Calculated properties

| compound | space group | functional | remark | mixing energy relative to Pd₂OCl₂ and Pt₂OCl₂ in the I41/amd structure [meV per atom] |
|---|---|---|---|---|
| monoclinic PdPtOCl₂ | C2/c, No. 15 | vdW-DF3-opt1 | doubtful: it includes the strain energy of another functional's geometry | -3.801 |